DFT results

## tetragonal PbCs<sub>2</sub>Br<sub>2</sub>ClI (space group I4mm)
PET-OMAD-S (machine-learned potential) results
remark: doubtful: the cell and its end members may not have kept one structure
mixing energy relative to Cs<sub>2</sub>PbBr<sub>3</sub>I and Cs<sub>2</sub>PbCl<sub>3</sub>I in the I4mm structure: 11.59 meV/atom

## orthorhombic PbCs<sub>2</sub>BrCl<sub>2</sub>I (space group Imm2)
r²SCAN+rVV10 results
remark: doubtful: it includes the strain energy of another functional's geometry
mixing energy relative to Cs<sub>2</sub>PbBr<sub>3</sub>I and Cs<sub>2</sub>PbCl<sub>3</sub>I in the I4mm structure: 10.95 meV/atom